{"compound": "rhombohedral RuCoSi4", "space_group": "R-3m", "system": "at 5 GPa", "method": "PBEsol", "DOS within ~0.2 eV of E_F [states/eV per atom]": 0.349}
{"compound": "hexagonal HfWN2", "space_group": "P-6m2", "system": "+6.75% shear strain between [0001] and [11-20]", "method": "r2SCAN", "DOS within ~0.2 eV of E_F [states/eV per atom]": 0.122, "energy difference ΔE with respect to the unstrained lattice [meV/atom]": 29.77, "shear stress [GPa]": 12.62}
{"compound": "Ti2InN", "space_group": "P63/mmc", "system": "+3% uniaxial strain along [0001]", "method": "LDA", "DOS within ~0.2 eV of E_F [states/eV per atom]": 0.478, "energy difference ΔE with respect to the unstrained lattice [meV/atom]": 7.243, "uniaxial stress (+ tensile, − compressive) [GPa]": 6.072}
{"compound": "tetragonal NaLaMn2O6", "space_group": "P4/mmm", "system": "-1.6% uniaxial strain along [110]", "method": "PBEsol", "remark": "not the ground state; doubtful", "DOS within ~0.2 eV of E_F [states/eV per atom]": 0.168, "near-E_F spin polarization [%]": 97.95}
{"compound": "cubic TaNiSi", "space_group": "F-43m", "method": "WC", "DOS within ~0.2 eV of E_F [states/eV per atom]": 0.730, "⟨v_F⟩ [10⁵ m/s]": 3.798}
{"compound": "gold (Au)", "method": "PBE", "DOS within ~0.2 eV of E_F [states/eV per atom]": 0.281, "⟨v_F⟩ [10⁵ m/s]": 13.50, "G_VRH [GPa]": 20.97, "Young's modulus E in the Hill approximation [GPa]": 60.06, "elastic stiffness c11 [GPa]": 163.0, "elastic stiffness c12 [GPa]": 139.1, "experimental value": "shear modulus = 28.5 GPa (polycrystal, hard drawn), Young's modulus = 80 GPa, C11 = 192.9 GPa (fcc, single crystal, 298 K, adiabatic), C12 = 163.1 GPa (fcc, 298 K)"}
{"compound": "orthorhombic CdGa2Bi2", "space_group": "Cmmm", "method": "r2SCAN+D3(BJ)", "DOS within ~0.2 eV of E_F [states/eV per atom]": 0.462}
{"compound": "tetragonal ordered FeSe0.5Te0.5", "space_group": "P4mm", "system": "-1.2% biaxial strain in the (001) plane", "method": "rev-vdW-DF2", "DOS within ~0.2 eV of E_F [states/eV per atom]": 0.737, "⟨v_F⟩ [10⁵ m/s]": 2.721, "near-E_F spin polarization [%]": 1.90, "maximum local spin moment [Bohr magnetons]": 1.770, "energy difference ΔE with respect to the unstrained lattice [meV/atom]": 2.872, "mean in-plane normal stress in the tension-positive convention [GPa]": -2.068}
{"compound": "monoclinic AuAg7InGa", "space_group": "Pm", "method": "vdW-DF-C09", "DOS within ~0.2 eV of E_F [states/eV per atom]": 0.266}
{"compound": "VNbP2", "space_group": "P3m1", "system": "at 6 GPa", "method": "PBE", "DOS within ~0.2 eV of E_F [states/eV per atom]": 0.663}
{"compound": "orthorhombic ordered Zr0.5Ti0.5WSi2", "space_group": "Pmm2", "method": "LDA", "DOS within ~0.2 eV of E_F [states/eV per atom]": 0.421}
{"compound": "Sn2Ge3Si3", "space_group": "Cm", "method": "optB88-vdW", "DOS within ~0.2 eV of E_F [states/eV per atom]": 0.046}
{"compound": "orthorhombic ordered Hf0.5Ti0.5N", "space_group": "Pmmn", "method": "LDA", "DOS within ~0.2 eV of E_F [states/eV per atom]": 0.376}
{"compound": "monoclinic PtCoGeSi", "space_group": "P2_1", "method": "r2SCAN", "DOS within ~0.2 eV of E_F [states/eV per atom]": 0.484}
{"compound": "fluorite-type nickel disilicide", "system": "at 16 GPa", "method": "PBEsol", "DOS within ~0.2 eV of E_F [states/eV per atom]": 0.282, "⟨v_F⟩ [10⁵ m/s]": 6.151}
{"compound": "AuO2F6", "space_group": "P-1", "method": "vdW-DF-C09", "remark": "doubtful: the average over energy may be far from the value at the Fermi level itself, and can even change the other way", "DOS within ~0.2 eV of E_F [states/eV per atom]": 0.940}
{"compound": "trigonal LaYCo2O6", "space_group": "P-3m1", "method": "PBEsol", "remark": "not the ground state; doubtful", "DOS within ~0.2 eV of E_F [states/eV per atom]": 0.964, "maximum local spin moment [Bohr magnetons]": 1.617}
{"compound": "monoclinic Co2PtNiSi4", "space_group": "Pm", "method": "PBE", "DOS within ~0.2 eV of E_F [states/eV per atom]": 0.308}
{"compound": "RuWO5", "space_group": "Amm2", "system": "+2.25% biaxial strain in the (010) plane, other dimensions held", "method": "PBEsol", "DOS within ~0.2 eV of E_F [states/eV per atom]": 0.291, "energy difference ΔE with respect to the unstrained lattice [meV/atom]": 21.30, "mean in-plane normal stress in the tension-positive convention [GPa]": 11.68}
{"compound": "Ag3BO3", "space_group": "R32", "method": "PBEsol", "remark": "doubtful: the average over energy may be far from the value at the Fermi level itself, and can even change the other way", "DOS within ~0.2 eV of E_F [states/eV per atom]": 0.240}
{"compound": "monoclinic ordered Hf0.5Ti0.5Si", "space_group": "P2_1/m", "method": "PBE", "DOS within ~0.2 eV of E_F [states/eV per atom]": 0.289}
{"compound": "HfSnP2I2", "space_group": "Pm", "system": "-3% biaxial strain in the (100) plane", "method": "r2SCAN+rVV10", "DOS within ~0.2 eV of E_F [states/eV per atom]": 0.268}
{"compound": "Sr2PbRuO6", "space_group": "I4/m", "method": "PBEsol", "DOS within ~0.2 eV of E_F [states/eV per atom]": 0.188, "near-E_F spin polarization [%]": -10.85, "maximum local spin moment [Bohr magnetons]": 1.317}
{"compound": "trigonal Fe2Ni", "space_group": "P-3m1", "method": "LDA (VWN)", "DOS within ~0.2 eV of E_F [states/eV per atom]": 1.376, "⟨v_F⟩ [10⁵ m/s]": 2.441, "near-E_F spin polarization [%]": -10.12, "maximum local spin moment [Bohr magnetons]": 2.219}